DFT results

LDA gives Zr₃O (R3̄c) (+2.25% uniaxial strain along [11-20], other dimensions held) an electronic density of states near the Fermi level (within about 0.2 eV) of 0.457 states/eV per atom, an energy relative to the unstrained structure of 5.985 meV/atom and a uniaxial stress σ (positive in tension) of 4.791 GPa.